First-principles data

Q: What does r²SCAN give for a (010)-oriented surface of Ba2SnBi2 (Immm) (11.1 Å film)?
A: The work function φ is 3.62 eV.

Q: What does PET-OMat-S (machine-learned potential) give for Ba2CN2Br2 (C2/m)?
A: The min. optical phonon freq. at Γ (imag. as negative) is 58.18 cm⁻¹.

Task: estimate the PBEsol result for ordered Ta0.5Nb0.5N (Imm2) (remark: without LO-TO splitting).
Answer: top zone-centre optical mode 595 cm⁻¹

Task: estimate the vdW-DF3-opt2 result for a (11-20)-oriented surface of Pt2Ni3Sn4 (P3m1) (8.3 Å film).
Answer: work function φ 4.79 eV

Task: estimate the rVV10 result for Bi substituting for Ge in LaRh6Ge3As (P-6m2) (1 in 9) (remark: doubtful: it includes the strain energy of another functional's geometry).
Answer: substitution energy 1.66 eV

Q: What does HSE06 give for a neutral I_i center in Bi2InSe4I (C2/m) (24-atom cell)?
A: The calculated width of the largest electronic gap close to EF is 1.281 eV and the calculated energy gap between occupied and unoccupied states is 0.000 eV.

Task: estimate the MS-PBEl result for TiCu2 (Cmcm) (remark: doubtful: it includes the strain energy of another functional's geometry).
Answer: formation enthalpy -0.14 eV/atom

Task: estimate the HISS result for a (010)-oriented surface of ordered Ga0.25Al0.75P0.5Sb0.5 (Cm) (6.2 Å film).
Answer: calculated smallest direct gap 1.087 eV

Q: What does PBEsol give for Pt substituting for Te (site 3 of 5) in Ga7Te10 (R32) (1 in 20)?
A: The substitution energy is 0.92 eV.

Task: estimate the WC result for a P_O center (site 2 of 3) in Cs3HSe2O8 phase III (3.12% P).
Answer: net magnetic moment of the simulation cell (spin only) 1 Bohr magnetons and largest local magnetic moment (spin contribution) 0.767 Bohr magnetons

Q: What does EAM (force field) give for ZrAgAl (P63/mmc) (remark: doubtful: it relaxed to a cell whose proportions differ from the given one's by over 8%)?
A: The elastic constant C44 is 16.32 GPa, the Hill-averaged Poisson ratio is 0.376, the polycrystalline P-wave velocity is 4.662 km s⁻¹, the transverse acoustic velocity vT in polycrystalline form is 2.082 km s⁻¹ and the θD^el is 259.8 K.

Q: What does HSE06 give for a (11-20)-oriented surface of BaPtGa2 (R-3m) (4.3 Å film)?
A: The electronic density of states near the Fermi level (within about 0.2 eV) is 0.472 states/eV per atom.